Computed values

When an In atom (with a share of the trapped electrons; neighbours O at 2.07, 2.07 and 2.14 Å; nearest metal In at 2.66 Å; 2.84 Å from the defect) at an O vacancy holding one H (charge -1; as H on metal; the missing O was bonded to 1 In, 1 Ga and 1 Zn; nearest metals Zn at 1.5 Å, Ga at 2.0 Å, In at 2.8 Å, In at 3.2 Å and Ga at 3.3 Å) in InGaZnO4 quenched into the amorphous state at 270 K ps⁻¹ is calculated with HSE06 ΔSCF on r2SCAN geometries (remark: not checked against measurements; a learned potential made the glass; it may ionize in a larger cell; metals trap two of the electrons, and in HSE06 such forms are almost never as stable as charge +1; without the cell's charged background, about 0.2 eV higher per unit of positive charge), the EB(In 3d) − ⟨EB(In 3d, defect-free film)⟩ is -0.50 eV.